Simulation summary

| crystal | system | theory | remark | E_removal (easiest site found, any ligands from the surface) [eV] |
|---|---|---|---|---|
| clean p(2×2)-reconstructed Si(100) surface with asymmetric (buckled) dimers after uptake of 0.8 S atoms/nm² | removal of one surface atom as SiS(g), 1.18 nm² cell | r2SCAN+rVV10 | not checked against measurements; an upper bound | 4.84 |
| restructured, hydroxylated h-La₂O₃(0001) surface bearing OH, after uptake of 3.3 HF molecules per nm² | removal of one surface atom as LaF3(g), 1.20 nm² cell | RPBE//r2SCAN+rVV10 | not checked against measurements; a rebuilt layer, which a real surface needn't reach; an upper bound | 2.87 |
| H-terminated Ge(111) (one H per top Ge atom) with 2.4 H per nm² replaced by Br | removal of one surface atom as GeBr2(g), 1.25 nm² cell | RPBE//r2SCAN+rVV10 | not checked against measurements; an upper bound | 2.87 |
| initially bare NbN(100) after substitution of 5.2 N per nm², each by 3 F | removal of one surface atom as NF3(g), 0.78 nm² cell | RPBE//r2SCAN+rVV10 | not checked against measurements; a rebuilt layer, which a real surface needn't reach; an upper bound; the slab may be too thin | 12.74 |
| initially bare 4H-SiC(11-20), after adsorbing 0.9 HF per nm² | removal of one surface atom as SiF(g), 1.07 nm² cell | RPBE//r2SCAN+rVV10 | not checked against measurements; an upper bound | 7.63 |
| initially bare anatase TiO₂(001) surface at an adsorbed HBr coverage of 10.9 nm⁻² | removal of one surface atom as H2O(g), 1.28 nm² cell | HSE06//r2SCAN+rVV10 | not checked against measurements; a lower structure may exist; a rebuilt layer, which a real surface needn't reach; an upper bound; the starting surface has a lower form | 0.45 |
| initially clean m-WO₃(001) after O → 2 Cl exchange at 2.8 O sites per nm² | removal of one surface atom as WO2Cl2(g), 1.08 nm² cell | rev-vdW-DF2//r2SCAN+rVV10 | not checked against measurements; an upper bound | 3.00 |
| initially clean monoclinic HfO₂(1̄11) with 3.1 HCl per nm² adsorbed | removal of one surface atom as H2O(g), 1.31 nm² cell | r2SCAN+rVV10 | not checked against measurements; a rebuilt layer, which a real surface needn't reach; an upper bound | 1.42 |
| O-covered Nb(110) at a coverage of 19.6 O atoms/nm², starting from the clean surface | removal of one surface atom as NbO2(g), 0.92 nm² cell | RPBE//r2SCAN+rVV10 | not checked against measurements; a rebuilt layer, which a real surface needn't reach; an upper bound | 7.58 |
| restructured, hydroxylated tetragonal-phase SrTiO₃(001) slab, SrO-terminated, with OH bridging pairs of Sr and lattice OH, 6.6 OH per square nanometre swapped for Cl | removal of one surface atom as TiCl4(g), 1.21 nm² cell | rev-vdW-DF2//r2SCAN+rVV10 | not checked against measurements; a rebuilt layer, which a real surface needn't reach; an upper bound | 7.71 |
| 3.3 O atoms nm⁻² on initially bare Si₀.₅Ge₀.₅(100) with p(2×2) buckled dimers | removal of one surface atom as GeO(g), 1.23 nm² cell | RPBE//r2SCAN+rVV10 | not checked against measurements; a rebuilt layer, which a real surface needn't reach; an upper bound; one random arrangement of the alloy | 3.33 |
| initially bare cubic TaN(100), after replacing 1.3 N per nm² by 2 O each | removal of one surface atom as TaO2(g), 0.77 nm² cell | r2SCAN+rVV10 | not checked against measurements; a rebuilt layer, which a real surface needn't reach; an upper bound; r2SCAN+rVV10's magnetism here may be an artefact; the starting surface has a lower form | 10.30 |
| (0001)-oriented AlN with OH (θ = 0.75) and H₂O (θ = 0.25) preadsorbed on separate top Al atoms, plus HF adsorbed at an areal density of 8.0 × 10¹⁴ cm⁻² | removal of one surface atom as NH3(g), 1.00 nm² cell | RPBE//r2SCAN+rVV10 | not checked against measurements; a rebuilt layer, which a real surface needn't reach; an upper bound; the polar slab has an unscreened field; the starting surface has a lower form | 0.91 |
| GaN(10-10), with one OH on each top Ga and one H on each top N, after replacing 6.1 OH per nm² by Br | removal of one surface atom as GaBr3(g), 0.99 nm² cell | RPBE//r2SCAN+rVV10 | not checked against measurements; an upper bound | 2.36 |
| initially bare Co(0001), after adsorbing 4.8 Cl per nm² | removal of one surface atom as CoCl3(g), 0.63 nm² cell | RPBE//r2SCAN+rVV10 | not checked against measurements; an upper bound | 4.76 |
| initially bare InP(110), after adsorbing 12.2 O per nm² | removal of one surface atom as PO(g), 1.47 nm² cell | HSE06//r2SCAN+rVV10 | not checked against measurements; a rebuilt layer, which a real surface needn't reach; an upper bound | 6.17 |